At the r²SCAN level, non-crystalline TiO2-TeO2 (molar ratio 50:50) (remark: a learned potential made the glass) shows a static dielectric constant of 22.4.
At the r²SCAN level, amorphous La60Nb40 oxide (remark: a learned potential made the glass) shows a static dielectric constant of 22.1.